Simulation summary

We ran r2SCAN meta-GGA on La4Mo6O19 (space group I23) and found that its incompressibility is 107 GPa.

When Fe9Sn (space group Cmmm) is calculated with r2SCAN meta-GGA, the incompressibility is 158 GPa.

We ran r2SCAN+rVV10 on Ba2As (space group I4/mmm) and found that its incompressibility is 29 GPa.

We ran r2SCAN meta-GGA on Mn2Co4AlSi (space group P4/mmm) and found that its incompressibility is 219 GPa.

We ran r2SCAN meta-GGA on Mn5Al8 (space group I-43m) and found that its incompressibility is 105 GPa.

We ran r2SCAN meta-GGA on Ca2Bi2(AsO4)(PO4)2Cl (space group P1) and found that its incompressibility is 60 GPa.

We ran r2SCAN+U on Mo3O4 (space group I41/amd) and found that its incompressibility is 144 GPa.

When CuZr2N3 (space group P63/mmc) is calculated with r2SCAN meta-GGA, the incompressibility is 201 GPa.

When TaNbMoAu (space group P4/nmm) is calculated with r2SCAN meta-GGA, the incompressibility is 213 GPa.

We ran r2SCAN+U on Be2V(PO4)2 (space group P-3) and found that its incompressibility is 138 GPa.

We ran MS2 on YCu2 (space group Imma) and found that its incompressibility is 90 GPa.

When CsZn4Fe5S12 (space group P1) is calculated with r2SCAN meta-GGA, the incompressibility is 39 GPa.

When FeRuSi (space group Cmcm) is calculated with r2SCAN meta-GGA, the incompressibility is 218 GPa.

We ran r2SCAN meta-GGA on MgSc2S4 (space group C2/m) and found that its incompressibility is 67 GPa.

When Zr3Ta3Si2B (space group P-62m) is calculated with r2SCAN meta-GGA, the incompressibility is 176 GPa.

When PbMnGeO4 (space group Pnma) is calculated with r2SCAN+U+rVV10, the incompressibility is 91 GPa.

We ran r2SCAN meta-GGA on CdZn4Te5 (space group I-4m2) and found that its incompressibility is 48 GPa.

When Ba2CeTi3H3O6 (space group P63/mmc) is calculated with r2SCAN meta-GGA, the incompressibility is 123 GPa.

When MgZn3Se4 (space group I-42m) is calculated with r2SCAN meta-GGA, the incompressibility is 61 GPa.

We ran r2SCAN meta-GGA on Sr2CdPb (space group Fm-3m) and found that its incompressibility is 31 GPa.

When LiFe2NbO6 (space group Pbcn) is calculated with r2SCAN meta-GGA, the incompressibility is 143 GPa.

When Fe2TiAl (space group Fm-3m) is calculated with r2SCAN meta-GGA, the incompressibility is 195 GPa.

When Ti2Mn3Ga (space group P63/mmc) is calculated with DFT (PBEsol), the incompressibility is 207 GPa.

When ZnFe2S4 (space group Ama2) is calculated with r2SCAN meta-GGA, the incompressibility is 41 GPa.

We ran r2SCAN+U on MoO3 (space group I23) and found that its incompressibility is 43 GPa.

We ran r2SCAN meta-GGA on Mg2NiTi5N8 (space group R-3m) and found that its incompressibility is 241 GPa.

When Fe2TiO4 (space group P2/c) is calculated with r2SCAN+U, the incompressibility is 114 GPa. In experiments on Fe2TiO4 (spinel, Fd-3m), the bulk modulus is 147 GPa.

When TiTa3C4 (space group Pm-3m) is calculated with r2SCAN meta-GGA, the incompressibility is 323 GPa.

When Na2BaMgI6 (space group Pc) is calculated with r2SCAN meta-GGA, the incompressibility is 18 GPa.

When InSnTe (space group R-3m) is calculated with r2SCAN+rVV10, the incompressibility is 27 GPa.

We ran r2SCAN meta-GGA on YPdGe (space group Imm2) and found that its incompressibility is 108 GPa.

We ran r2SCAN+U on Fe4O7 (space group C2/c) and found that its incompressibility is 133 GPa.